Simulation summary

| compound | system | method | remark | result |
|---|---|---|---|---|
| the gas-phase reaction Si(CH3)3(OCH3) + SiH(OSiH3)3 → Si(CH3)3(Si(OSiH3)3) + CH3OH | second reactant: a molecular model of a hydride; surface modeled: silica | ωB97M-V//ωB97X-D3(BJ) | not checked against measurements | Δ‡H at 298 K (singlet PES, referenced to separated reactants) 268.0 kJ mol⁻¹ |
| polar orthorhombic (Pca21) ZrO2 with Ca on 3.12% of the cation sites and compensating vacancies on 1.56% of the O sites | (001) film at +1% biaxial strain, one quasi-random Zr31CaO63 cell, uniform polarization reversal with the polar and spacer layers swapping roles | r²SCAN+rVV10 | this method missed its lab check; real films switch at far lower fields | homogeneous-switching coercive field from the path's steepest slope, forward 7.6 MV/cm; homogeneous-switching coercive field from the path's steepest slope, backward 6.7 MV/cm |
| amorphous Ga-Zn mixed oxide with a molar Ga-to-Zn ratio of 1:2 | O atom (bonded to 1 Ga and 2 Zn; 3.21 Å from the defect) at an O vacancy (charge +2; the missing O was bonded to 1 Ga and 2 Zn; nearest metals Zn at 2.5 Å, Zn at 2.5 Å, Ga at 2.9 Å, Ga at 3.1 Å and Ga at 3.4 Å) | DFT-r2SCAN | not checked against measurements; a learned potential made the glass; includes a lasting rearrangement of the glass; without the cell's charged background, about 0.2 eV higher per unit of positive charge; with the core hole its sign may differ | initial-state ΔBE(O 1s) vs. the O mean in the defect-free film -0.19 eV; initial-state ΔBE(O 1s) vs. the same atom without the defect 0.25 eV |
| amorphous In-Ga-Zn oxide (In:Ga:Zn = 2:2:1) | Ga atom (bonded to 4 O; 3.55 Å from the defect) at interstitial H (charge -1; as a hydroxyl; nearest metals Zn at 2.6 Å, In at 2.7 Å, In at 2.8 Å, In at 3.0 Å and Ga at 3.2 Å) | DFT-r2SCAN | not checked against measurements; a learned potential made the glass; metals trap two of the electrons, and in HSE06 such forms are almost never as stable as charge +1; includes a lasting rearrangement of the glass; without the cell's charged background, about 0.2 eV higher per unit of positive charge; with the core hole its sign may differ | initial-state ΔBE(Ga 1s) vs. the Ga mean in the defect-free film -0.13 eV; initial-state ΔBE(Ga 1s) vs. the same atom without the defect -0.13 eV |